Calculated properties

Compound & Space group & System & Functional & Result \\
\hline
rhombohedral Na$_{3}$InCl$_{6}$ & R$\bar{3}$ & - & DFT-r2SCAN & lattice parameter a 6.977 Å; unit-cell edge length c 17.84 Å \\
cubic LiNbCoAl & F$\bar{4}$3m & substitutional tantalum impurity at the niobium site, 1 of 16 replaced & DFT-r2SCAN & lattice parameter a 5.917 Å; average distance from the impurity site to the 8 nearest atoms 2.563 Å; relative change in mean atomic volume -0.053 % \\
monoclinic Sc$_{4}$As$_{2}$SeS & P2/m & - & DFT-r2SCAN & lattice parameter a 6.627 Å; b lattice parameter 3.827 Å; unit-cell edge length c 6.632 Å \\
Li2O & Pnma & Ir substituting for Li (4-fold site), 1 in 32 & DFT-HSE06 & lattice parameter a 5.301 Å; b lattice parameter 3.121 Å; unit-cell edge length c 5.893 Å; relative change in mean atomic volume 7.561 % \\
orthorhombic W$_{3}$VS$_{6}$Se$_{2}$ & Imm2 & - & r2SCAN+D3(BJ) & lattice parameter a 3.202 Å; b lattice parameter 24.81 Å; unit-cell edge length c 5.545 Å \\
InGa6P2As5 & Imm2 & - & DFT-r2SCAN & lattice parameter a 4.000 Å; b lattice parameter 4.006 Å; unit-cell edge length c 39.79 Å \\
tetragonal Pd$_{4}$AgZn$_{5}$ & P4/mmm & substitutional magnesium impurity at the silver site, 1 of 4 replaced & DFT-PBEsol & lattice parameter a 2.878 Å; unit-cell edge length c 17.04 Å; average distance from the impurity site to the 12 nearest atoms 2.840 Å; relative change in mean atomic volume 0.524 % \\
tetragonal yttrium dicarbide & - & substitutional lanthanum impurity at the yttrium site, 1 of 8 replaced & DFT-r2SCAN & lattice parameter a 3.713 Å; unit-cell edge length c 6.238 Å; average distance from the impurity site to the 10 nearest atoms 2.725 Å; relative change in mean atomic volume 2.904 % \\